Relaxed structures from a DFT study of interstitial H near the interface of SiO2 on Si(001) (model 2)

They can include metastable forms and reference structures, such as a clean host or a free molecule. Learned potentials proposed many of the starting structures, and made any amorphous part.

A periodic cell (H7O84Si167, charge -1), relaxed in r2SCAN:
258
Lattice="12.1738 0 0 0 12.1738 0 0.0833 -0.0539 29.9199" pbc="T T T"
H 12.085 8.162 0.054
Si 9.037 6.943 0.253
Si 7.002 10.726 0.549
Si 4.101 5.233 0.695
O 7.813 7.9 0.727
Si 0.927 0.385 0.827
O 8.604 5.541 0.935
H 3.516 1.212 1.139
Si 10.053 2.984 1.103
O 3.878 6.791 1.067
Si 11.146 7.738 1.107
O 2.041 11.403 1.147
Si 4.901 1.743 1.23
Si 0.013 4.072 1.233
Si 10.9 11.619 1.261
O 2.987 9.085 1.885
Si 7.294 8.841 1.982
Si 6.141 0.04 2.218
Si 8.733 4.566 2.247
Si 1.132 2.312 2.301
Si 4.734 3.739 2.385
Si 3.541 7.638 2.423
Si 9.921 1.125 2.488
Si 12.053 6.05 2.466
Si 10.99 9.639 2.475
Si 2.513 10.547 2.46
Si 6.739 4.256 3.54
Si 5.58 7.99 3.527
Si 7.929 0.644 3.638
Si 9.031 9.18 3.635
Si 4.352 11.479 3.619
Si 2.954 2.982 3.684
Si 1.797 6.658 3.703
Si 10.275 5.443 3.826
Si 0.637 10.206 3.831
Si 11.648 1.793 3.878
Si 6.137 6.111 4.899
Si 3.684 1.145 4.976
Si 7.317 2.462 4.99
Si 2.397 4.819 5.046
Si 9.646 7.336 5.046
Si 4.942 9.705 5.027
Si 8.499 10.985 5.027
Si 0.057 12.091 5.131
Si 10.98 3.639 5.157
Si 1.229 8.413 5.167
Si 5.498 1.81 6.343
Si 4.299 5.456 6.297
Si 1.904 0.548 6.415
Si 9.123 3.017 6.423
Si 7.868 6.686 6.402
Si 11.511 7.872 6.432
Si 3.109 9.079 6.403
Si 6.714 10.345 6.409
Si 10.347 11.527 6.406
Si 0.627 4.254 6.482
Si 6.114 0.001 7.736
Si 4.9 3.639 7.704
Si 3.693 7.248 7.727
Si 9.757 1.181 7.761
Si 1.267 2.386 7.766
Si 8.517 4.857 7.759
Si 12.157 6.073 7.812
Si 7.301 8.514 7.762
Si 10.955 9.715 7.779
Si 2.499 10.909 7.77
Si 7.942 0.567 9.107
Si 11.605 1.767 9.113
Si 3.09 3.023 9.102
Si 6.707 4.222 9.112
Si 10.336 5.445 9.147
Si 1.852 6.699 9.107
Si 5.482 7.886 9.102
Si 9.13 9.106 9.123
Si 0.641 10.326 9.108
Si 4.311 11.562 9.11
Si 2.472 4.862 10.44
Si 6.124 6.075 10.448
Si 4.903 9.728 10.443
Si 3.693 1.197 10.484
Si 7.317 2.371 10.461
Si 10.963 3.587 10.457
Si 9.755 7.301 10.482
Si 1.258 8.527 10.486
Si 8.556 10.933 10.487
Si 0.047 12.127 10.507
Si 9.147 2.933 11.813
Si 0.631 4.24 11.763
Si 4.307 5.468 11.797
Si 7.933 6.695 11.824
Si 11.583 7.936 11.834
Si 3.09 9.182 11.824
Si 6.711 10.329 11.801
Si 1.885 0.573 11.869
Si 5.514 1.77 11.857
Si 10.394 11.503 11.869
Si 1.255 2.449 13.137
Si 8.54 4.804 13.077
Si 12.182 6.07 13.098
Si 3.743 7.342 13.105
Si 9.738 1.12 13.229
Si 4.947 3.649 13.157
Si 7.384 8.566 13.173
Si 6.053 12.076 13.218
Si 11.022 9.714 13.307
Si 2.486 10.934 13.304
Si 1.866 6.745 14.345
Si 10.336 5.412 14.415
Si 11.622 1.783 14.481
Si 3.106 3.057 14.465
Si 6.793 4.222 14.515
Si 5.566 7.949 14.493
Si 7.875 0.447 14.553
Si 9.162 9.117 14.652
Si 0.677 10.337 14.714
Si 4.294 11.508 14.73
Si 2.687 5.032 15.662
Si 7.443 2.355 15.781
Si 11.175 3.682 15.762
Si 6.43 6.185 15.788
Si 9.473 7.086 15.826
Si 3.67 1.311 15.924
Si 1.225 8.357 15.931
Si 0.05 0.092 15.977
Si 4.902 9.575 16.101
Si 8.508 10.9 16.097
O 7.942 6.637 16.402
Si 0.784 4.6 16.929
Si 4.339 6.064 17.022
Si 10.158 0.128 17.114
Si 5.589 2.005 17.104
O 10.232 3.445 17.089
Si 11.546 7.334 17.09
Si 1.815 0.939 17.32
Si 3.265 8.224 17.268
Si 9.105 2.257 17.473
Si 6.777 9.962 17.548
O 0.064 5.938 17.612
O 5.463 3.375 17.993
O 5.887 0.833 18.18
H 2.221 12.009 18.229
O 11.32 8.226 18.429
Si 1.566 3.062 18.483
Si 4.408 4.404 18.66
O 3.028 8.51 18.879
O 3.051 3.567 18.962
Si 6.019 11.641 19.004
H 8.648 4.259 19.122
O 9.76 10.169 19.33
Si 10.457 11.639 19.317
O 8.859 7.791 19.379
Si 7.326 8.407 19.354
Si 10.229 8.652 19.525
O 6.288 7.159 19.572
O 4.552 11.315 19.64
O 0.686 3.086 19.843
O 12.022 11.573 19.826
O 5.001 4.918 20.083
O 7.052 11.893 20.23
Si 8.837 3.499 20.356
O 9.645 0.278 20.467
Si 2.946 8.294 20.482
O 7.865 2.224 20.621
O 10.372 3.031 20.585
H 7.179 9.258 20.561
Si 5.411 6.359 20.689
O 2.292 -0.018 20.766
Si 8.147 0.664 20.948
O 1.45 7.851 20.91
O 10.994 8.606 20.936
O 4.061 7.219 20.988
Si 3.629 11.241 20.957
Si 11.881 2.803 21.081
Si 0.702 12.083 21.112
O 3.222 9.701 21.216
O 8.457 4.576 21.531
O 0.082 1.317 21.604
Si 12.207 7.863 21.691
O 11.71 6.332 21.791
O 6.284 6.034 22.027
O 4.499 11.716 22.229
O 12.127 3.784 22.337
O 0.606 11.032 22.32
H 8.051 0.44 22.398
Si 7.278 4.866 22.583
O 6.464 3.491 22.888
Si 11.896 5.244 22.953
O 0.13 8.617 23.135
Si 12.196 10.186 23.542
Si 4.557 -0.021 23.773
O 4.916 1.546 23.799
O 1.042 5.706 23.751
O 10.673 10.691 23.796
O 8.012 5.294 23.976
O 10.659 5.338 23.977
Si 6.032 2.631 24.184
O 3.106 11.874 24.435
O 5.674 11.352 24.611
O 9.496 3.173 24.749
Si 9.361 4.794 24.733
O 8.171 10.593 24.783
O 7.273 1.843 24.886
O 0.928 10.444 24.872
O 5.473 6.32 24.982
O 6.28 8.831 24.951
Si 9.688 11.066 25.023
O 3.132 5.15 25.088
O 9.614 0.513 25.211
O 5.376 3.681 25.217
Si 1.546 5.351 25.223
Si 6.685 10.346 25.343
Si 8.795 1.896 25.45
Si 2.346 10.932 25.494
Si 4.643 5.061 25.569
O 0.857 3.936 25.659
Si 6.004 7.553 25.883
O 3.281 9.668 25.891
O 9.308 5.401 26.239
O 1.191 6.591 26.208
O 10.275 10.178 26.241
O 2.844 2.402 26.528
O 7.364 7.168 26.667
Si 1.319 2.866 26.791
O 0.39 1.515 26.854
O 2.101 11.711 26.888
O 8.766 2.202 27.035
O 4.858 7.901 26.973
O 6.622 10.501 26.977
H 3.57 2.6 27.13
O 4.67 5.165 27.186
Si 8.264 5.996 27.319
Si 3.704 8.971 27.299
O 11.979 8.478 27.516
Si 1.049 7.402 27.602
Si 11.086 9.849 27.588
Si 0.868 0.19 27.691
O 7.273 4.788 27.778
O 2.396 8.256 27.928
O 11.972 11.173 27.894
O 5.397 2.897 28.093
O 1.16 3.649 28.179
Si 5.739 4.488 28.179
O 5.486 0.273 28.269
O 4.371 10.045 28.33
Si 5.798 10.842 28.36
O 9.257 0.127 28.513
Si 8.858 1.698 28.549
O 9.084 6.626 28.565
O 0.895 6.246 28.746
O 9.958 9.756 28.773
Si 5.84 1.654 29.049
O 1.267 0.711 29.175
O 7.434 1.807 29.3
Si 1.302 4.761 29.321
O 9.861 2.624 29.413
O 5.491 5.092 29.648
Si 9.364 11.068 29.601
O 2.87 4.717 29.782

A periodic cell (H7O84Si167, net moment 1 μB), relaxed in r2SCAN:
258
Lattice="12.1738 0 0 0 12.1738 0 0.0833 -0.0539 29.9199" pbc="T T T"
H 12.096 8.175 0.061
Si 9.046 6.946 0.245
Si 7.013 10.732 0.552
Si 4.107 5.235 0.686
O 7.823 7.91 0.711
Si 0.931 0.392 0.825
O 8.605 5.552 0.937
H 3.519 1.217 1.133
Si 10.06 2.99 1.102
O 3.875 6.791 1.061
Si 11.152 7.743 1.106
O 2.044 11.408 1.144
Si 4.904 1.747 1.225
Si 0.02 4.077 1.235
Si 10.906 11.625 1.262
O 2.989 9.088 1.884
Si 7.301 8.841 1.972
Si 6.145 0.045 2.216
Si 8.736 4.571 2.242
Si 1.136 2.316 2.304
Si 4.738 3.743 2.38
Si 3.543 7.639 2.416
Si 9.924 1.131 2.488
Si 12.055 6.054 2.466
Si 10.993 9.643 2.474
Si 2.515 10.55 2.455
Si 6.742 4.257 3.538
Si 5.584 7.989 3.518
Si 7.932 0.647 3.636
Si 9.034 9.179 3.631
Si 4.355 11.482 3.615
Si 2.959 2.986 3.683
Si 1.8 6.66 3.7
Si 10.277 5.444 3.824
Si 0.641 10.208 3.829
Si 11.651 1.795 3.878
Si 6.137 6.112 4.895
Si 3.685 1.147 4.975
Si 7.317 2.463 4.989
Si 2.399 4.823 5.046
Si 9.647 7.336 5.043
Si 4.944 9.704 5.019
Si 8.501 10.984 5.02
Si 0.058 12.092 5.13
Si 10.981 3.641 5.157
Si 1.231 8.415 5.164
Si 5.498 1.811 6.343
Si 4.301 5.461 6.298
Si 1.905 0.547 6.415
Si 9.123 3.017 6.421
Si 7.867 6.686 6.398
Si 11.512 7.871 6.427
Si 3.112 9.079 6.398
Si 6.717 10.344 6.4
Si 10.347 11.525 6.402
Si 0.628 4.255 6.481
Si 6.115 -0.004 7.728
Si 4.897 3.642 7.704
Si 3.695 7.254 7.73
Si 9.756 1.179 7.757
Si 1.267 2.385 7.763
Si 8.514 4.857 7.755
Si 12.158 6.074 7.81
Si 7.298 8.514 7.757
Si 10.955 9.712 7.773
Si 2.498 10.904 7.766
Si 7.939 0.567 9.102
Si 11.604 1.762 9.108
Si 3.087 3.024 9.103
Si 6.705 4.226 9.111
Si 10.334 5.444 9.141
Si 1.853 6.7 9.107
Si 5.485 7.892 9.109
Si 9.128 9.103 9.114
Si 0.64 10.314 9.104
Si 4.315 11.552 9.102
Si 10.963 3.584 10.447
Si 2.468 4.865 10.442
Si 3.7 1.188 10.466
Si 7.311 2.371 10.456
Si 6.121 6.077 10.453
Si 9.749 7.3 10.476
Si 1.251 8.518 10.494
Si 4.895 9.73 10.459
Si 8.551 10.93 10.477
Si 0.048 12.117 10.495
Si 1.9 0.546 11.841
Si 9.144 2.935 11.8
Si 0.624 4.24 11.759
Si 4.303 5.472 11.802
Si 7.932 6.703 11.825
Si 11.57 7.92 11.837
Si 3.081 9.164 11.841
Si 6.714 10.339 11.809
Si 5.506 1.775 11.853
Si 10.392 11.489 11.853
Si 1.294 2.43 13.083
Si 8.533 4.803 13.068
Si 12.153 6.053 13.114
Si 3.724 7.324 13.132
Si 9.75 1.115 13.201
Si 4.933 3.649 13.159
Si 7.368 8.571 13.181
Si 6.051 12.093 13.226
Si 11.009 9.705 13.301
Si 2.481 10.926 13.31
Si 11.671 1.773 14.405
Si 10.304 5.392 14.444
Si 1.832 6.724 14.36
Si 3.093 3.053 14.464
Si 6.779 4.25 14.504
Si 5.553 7.957 14.508
Si 7.89 0.464 14.551
Si 9.151 9.115 14.655
Si 0.659 10.321 14.712
Si 4.295 11.503 14.734
Si 11.05 3.572 15.735
Si 2.562 4.981 15.692
Si 7.433 2.393 15.787
Si 6.389 6.188 15.798
Si 9.433 7.082 15.839
Si 0.077 0.109 15.947
Si 3.685 1.312 15.912
Si 1.196 8.342 15.94
Si 4.892 9.58 16.118
Si 8.5 10.912 16.101
O 7.904 6.632 16.435
Si 9.455 2.382 16.952
Si 0.628 4.513 16.975
Si 4.259 6.047 17.008
Si 10.189 0.126 17.109
Si 5.582 2.027 17.128
Si 11.507 7.321 17.094
Si 1.838 0.931 17.323
Si 3.238 8.229 17.271
O 12.139 5.895 17.613
Si 6.769 9.985 17.573
O 5.405 3.384 18.013
O 5.908 0.846 18.173
H 2.224 11.988 18.223
O 11.314 8.219 18.434
Si 1.526 3.028 18.513
Si 4.352 4.424 18.672
O 9.06 4.464 18.93
O 3.01 8.523 18.878
O 2.988 3.6 18.984
H 8.809 5.394 18.962
Si 6.023 11.673 19.031
O 9.8 10.201 19.311
Si 10.478 11.679 19.331
O 8.855 7.816 19.378
Si 7.314 8.432 19.377
Si 10.236 8.673 19.53
O 6.301 7.165 19.61
O 4.557 11.355 19.659
O 12.036 11.638 19.838
O 0.642 2.975 19.867
O 4.964 4.942 20.082
O 7.976 2.336 20.176
O 7.055 11.996 20.246
Si 8.95 3.628 20.318
O 9.645 0.33 20.446
Si 2.927 8.319 20.484
H 7.187 9.289 20.582
Si 5.382 6.372 20.707
O 2.299 0.014 20.795
Si 8.158 0.849 20.825
O 10.381 3.047 20.779
O 1.432 7.881 20.912
O 10.977 8.607 20.947
O 4.043 7.245 20.989
Si 3.633 11.265 20.98
Si 11.916 2.783 21.18
O 3.217 9.726 21.207
Si 0.714 12.09 21.155
O 8.375 4.647 21.429
O 0.085 1.296 21.716
Si 12.195 7.865 21.704
O 11.721 6.325 21.784
O 6.226 6.021 22.055
O 4.516 11.715 22.246
H 8.044 0.894 22.286
O 0.618 10.98 22.302
O 0.085 3.804 22.373
Si 7.25 4.861 22.564
O 6.508 3.439 22.841
Si 11.935 5.26 22.969
O 0.106 8.603 23.154
Si 12.199 10.176 23.554
Si 4.564 -0.016 23.792
O 4.918 1.553 23.801
O 1.044 5.78 23.781
O 10.684 10.708 23.795
O 8.026 5.271 23.932
O 10.662 5.313 23.946
Si 6.05 2.624 24.169
O 3.11 11.875 24.439
O 5.684 11.368 24.632
O 9.501 3.166 24.745
Si 9.367 4.785 24.718
O 8.181 10.605 24.775
O 7.282 1.836 24.882
O 0.938 10.443 24.873
O 5.493 6.341 24.98
O 6.288 8.847 24.956
Si 9.699 11.069 25.029
O 3.154 5.165 25.061
O 9.627 0.515 25.223
O 5.413 3.713 25.168
Si 1.573 5.379 25.235
Si 6.7 10.358 25.354
Si 8.802 1.894 25.457
Si 2.352 10.935 25.504
O 0.878 3.96 25.648
Si 4.662 5.076 25.552
Si 6.015 7.57 25.891
O 3.286 9.673 25.905
O 9.304 5.413 26.211
O 1.238 6.605 26.239
O 10.286 10.168 26.237
O 2.859 2.436 26.529
O 7.377 7.185 26.671
O 0.403 1.534 26.846
Si 1.328 2.887 26.785
O 2.105 11.724 26.89
O 8.766 2.21 27.038
O 4.867 7.908 26.981
O 6.649 10.507 26.986
H 3.572 2.606 27.154
O 4.682 5.161 27.168
Si 8.274 6.005 27.311
Si 3.717 8.981 27.315
O 11.999 8.492 27.526
Si 1.071 7.419 27.629
Si 11.097 9.857 27.589
Si 0.869 0.208 27.688
O 7.282 4.797 27.767
O 11.97 11.193 27.884
O 2.414 8.276 27.961
O 5.412 2.901 28.085
O 1.149 3.671 28.171
Si 5.749 4.494 28.169
O 5.509 0.281 28.266
O 4.391 10.059 28.336
Si 5.819 10.851 28.365
O 9.258 0.134 28.513
Si 8.865 1.705 28.552
O 9.103 6.62 28.558
O 0.906 6.262 28.77
O 9.968 9.764 28.773
Si 5.854 1.663 29.048
O 1.266 0.725 29.174
O 7.446 1.822 29.311
Si 1.307 4.769 29.324
O 9.876 2.628 29.412
O 5.495 5.099 29.637
Si 9.372 11.075 29.601
O 2.878 4.709 29.776

A periodic cell (H7O84Si167, net moment 1 μB), relaxed in r2SCAN:
258
Lattice="12.1738 0 0 0 12.1738 0 0.0833 -0.0539 29.9199" pbc="T T T"
H 12.098 8.172 0.06
Si 9.047 6.948 0.247
Si 7.01 10.733 0.549
Si 4.106 5.237 0.691
O 7.824 7.911 0.716
Si 0.932 0.391 0.825
O 8.606 5.553 0.939
H 3.52 1.218 1.14
Si 10.059 2.991 1.103
O 3.877 6.794 1.066
Si 11.153 7.744 1.106
O 2.045 11.409 1.148
Si 4.905 1.749 1.229
Si 0.019 4.079 1.234
Si 10.906 11.626 1.261
O 2.99 9.09 1.887
Si 7.301 8.844 1.973
Si 6.145 0.045 2.217
Si 8.736 4.573 2.244
Si 1.135 2.318 2.301
Si 4.737 3.745 2.384
Si 3.543 7.642 2.42
Si 9.924 1.132 2.488
Si 12.055 6.056 2.467
Si 10.994 9.645 2.474
Si 2.516 10.552 2.459
Si 6.742 4.26 3.539
Si 5.584 7.993 3.522
Si 7.933 0.649 3.636
Si 9.034 9.184 3.632
Si 4.356 11.485 3.617
Si 2.957 2.988 3.683
Si 1.799 6.663 3.702
Si 10.278 5.447 3.826
Si 0.64 10.211 3.83
Si 11.651 1.798 3.877
Si 6.139 6.115 4.896
Si 3.685 1.15 4.974
Si 7.319 2.467 4.988
Si 2.398 4.825 5.045
Si 9.647 7.341 5.045
Si 4.944 9.708 5.022
Si 8.5 10.988 5.023
Si 0.058 12.095 5.129
Si 10.982 3.644 5.157
Si 1.23 8.418 5.166
Si 5.499 1.815 6.341
Si 4.301 5.463 6.296
Si 1.905 0.553 6.412
Si 9.124 3.021 6.421
Si 7.868 6.691 6.4
Si 11.512 7.876 6.43
Si 3.111 9.084 6.4
Si 6.715 10.349 6.404
Si 10.347 11.53 6.403
Si 0.628 4.259 6.481
Si 6.113 0.004 7.731
Si 4.899 3.645 7.701
Si 3.694 7.254 7.727
Si 9.756 1.184 7.758
Si 1.267 2.389 7.763
Si 8.516 4.861 7.756
Si 12.157 6.077 7.81
Si 7.299 8.519 7.761
Si 10.954 9.719 7.776
Si 2.498 10.913 7.765
Si 7.94 0.57 9.102
Si 11.604 1.769 9.109
Si 3.089 3.027 9.099
Si 6.705 4.229 9.109
Si 10.335 5.448 9.144
Si 1.852 6.704 9.105
Si 5.481 7.892 9.105
Si 9.129 9.109 9.119
Si 0.641 10.329 9.103
Si 4.31 11.564 9.105
Si 2.47 4.865 10.436
Si 4.894 9.735 10.447
Si 3.691 1.198 10.476
Si 7.311 2.374 10.454
Si 10.964 3.589 10.452
Si 6.12 6.078 10.451
Si 9.753 7.304 10.478
Si 1.256 8.531 10.482
Si 8.551 10.936 10.483
Si 0.046 12.13 10.502
Si 9.142 2.938 11.801
Si 0.629 4.245 11.76
Si 4.3 5.474 11.797
Si 7.932 6.7 11.823
Si 11.581 7.938 11.827
Si 3.082 9.181 11.83
Si 6.709 10.332 11.803
Si 1.887 0.57 11.861
Si 5.509 1.774 11.851
Si 10.392 11.5 11.861
Si 1.271 2.45 13.123
Si 8.543 4.807 13.07
Si 12.183 6.076 13.094
Si 3.734 7.343 13.111
Si 9.736 1.123 13.212
Si 4.934 3.649 13.154
Si 7.373 8.566 13.177
Si 6.037 12.079 13.216
Si 11.015 9.713 13.301
Si 2.474 10.937 13.31
Si 11.631 1.793 14.45
Si 10.334 5.427 14.411
Si 1.857 6.749 14.352
Si 7.874 0.428 14.539
Si 3.103 3.057 14.48
Si 6.779 4.26 14.499
Si 5.556 7.95 14.499
Si 9.16 9.106 14.646
Si 0.659 10.332 14.718
Si 4.285 11.501 14.737
Si 7.33 2.345 15.732
Si 11.2 3.694 15.727
Si 2.678 5.036 15.672
Si 6.416 6.196 15.805
Si 9.465 7.085 15.836
Si 3.641 1.293 15.935
Si 1.212 8.355 15.944
Si 12.216 0.112 15.963
Si 4.888 9.569 16.107
Si 8.476 10.873 16.098
O 7.934 6.636 16.411
Si 0.778 4.6 16.944
O 10.213 3.386 17.034
Si 4.326 6.06 17.041
Si 10.161 0.039 17.136
Si 5.538 1.982 17.136
Si 11.532 7.332 17.102
Si 9.126 2.163 17.197
Si 1.792 0.932 17.339
Si 3.252 8.224 17.28
O 12.213 5.928 17.621
Si 6.758 9.941 17.565
O 5.426 3.354 18.016
O 5.943 0.823 18.185
H 2.182 11.989 18.236
O 11.305 8.224 18.439
Si 1.538 3.052 18.499
Si 4.379 4.398 18.681
O 3.018 8.522 18.885
O 3.017 3.567 18.985
H 8.773 4.097 19.042
Si 6.018 11.627 19.019
O 8.845 7.779 19.385
Si 7.311 8.386 19.373
O 9.754 10.158 19.35
Si 10.455 11.62 19.363
Si 10.217 8.635 19.544
O 6.273 7.14 19.588
O 4.541 11.337 19.636
O 0.628 3.05 19.836
O 12.02 11.576 19.846
O 4.978 4.907 20.099
O 7.051 11.867 20.249
Si 8.851 3.492 20.372
O 9.635 0.275 20.485
O 7.871 2.204 20.501
Si 2.933 8.303 20.49
H 7.165 9.245 20.573
O 10.356 3.003 20.7
Si 5.383 6.351 20.707
O 2.292 -0.018 20.771
Si 8.13 0.666 20.949
O 1.433 7.879 20.911
O 4.034 7.212 20.987
O 10.973 8.586 20.955
Si 3.633 11.248 20.968
Si 11.89 2.785 21.131
Si 0.71 12.07 21.139
O 3.238 9.706 21.22
O 8.381 4.613 21.44
O 0.093 1.299 21.645
Si 12.198 7.856 21.707
O 11.727 6.317 21.788
O 6.242 6.028 22.051
O 4.51 11.727 22.228
O 0.619 10.998 22.322
H 8.026 0.519 22.405
O 12.188 3.783 22.354
Si 7.257 4.865 22.572
O 6.493 3.462 22.873
Si 11.925 5.244 22.966
O 0.115 8.603 23.153
Si 12.198 10.174 23.56
Si 4.561 -0.019 23.779
O 4.917 1.549 23.803
O 1.057 5.732 23.762
O 10.681 10.698 23.798
O 8.037 5.289 23.933
O 10.672 5.321 23.968
Si 6.042 2.624 24.186
O 3.107 11.868 24.429
O 5.681 11.356 24.611
O 9.494 3.168 24.74
Si 9.369 4.789 24.724
O 8.178 10.601 24.779
O 7.278 1.833 24.889
O 0.936 10.437 24.881
O 5.495 6.326 24.985
O 6.29 8.838 24.953
Si 9.695 11.068 25.03
O 3.151 5.159 25.079
O 9.625 0.515 25.217
O 5.4 3.695 25.201
Si 1.567 5.363 25.231
Si 6.694 10.352 25.346
Si 8.8 1.894 25.456
Si 2.354 10.931 25.5
Si 4.66 5.069 25.567
O 0.874 3.946 25.654
Si 6.016 7.561 25.889
O 3.291 9.671 25.898
O 9.304 5.405 26.221
O 1.216 6.598 26.22
O 10.282 10.173 26.242
O 2.858 2.419 26.532
O 7.377 7.18 26.673
O 0.402 1.524 26.849
Si 1.329 2.875 26.79
O 2.11 11.719 26.888
O 8.773 2.21 27.037
O 4.868 7.904 26.977
O 6.633 10.509 26.978
H 3.576 2.603 27.148
O 4.68 5.166 27.183
Si 8.273 6.002 27.317
Si 3.715 8.975 27.308
O 11.991 8.485 27.521
Si 1.062 7.411 27.613
Si 11.096 9.853 27.59
Si 0.874 0.199 27.689
O 7.282 4.794 27.778
O 2.408 8.265 27.942
O 11.977 11.182 27.888
O 5.408 2.902 28.093
O 1.157 3.659 28.177
Si 5.748 4.494 28.18
O 5.496 0.28 28.27
O 4.383 10.051 28.335
Si 5.808 10.849 28.361
O 9.264 0.133 28.512
Si 8.866 1.703 28.551
O 9.102 6.622 28.561
O 0.903 6.255 28.756
O 9.968 9.761 28.776
Si 5.85 1.66 29.05
O 1.271 0.719 29.174
O 7.443 1.812 29.305
Si 1.308 4.767 29.321
O 9.87 2.629 29.414
O 5.498 5.098 29.648
Si 9.371 11.074 29.6
O 2.877 4.715 29.78
